Simulation summary

Q: What does HSE06 give for In substituting for Ag in chalcopyrite AlAgS$_2$ (1 out of 8)?
A: The calculated gap between filled and empty levels is 1.126 eV.

Task: estimate the HSE06 result for a neutral vacancy on the Cu sublattice in CuAgCs$_2$O$_4$ (Amm2) (simulation box of 32 atoms).
Answer: calculated gap between filled and empty levels 1.115 eV, net spin moment of the cell 3 μB and largest spin moment on one atom 0.736 μB

Q: What does PBEsol give for Ga$_3$In$_2$BAs$_6$ (Pmm2)?
A: The calculated gap between filled and empty levels is 0.000 eV.

Q: What does B3PW91 give for Sb substituting for Te in BiInTe (Pnma) (12.5% Sb doping)?
A: The calculated gap between filled and empty levels is 0.000 eV.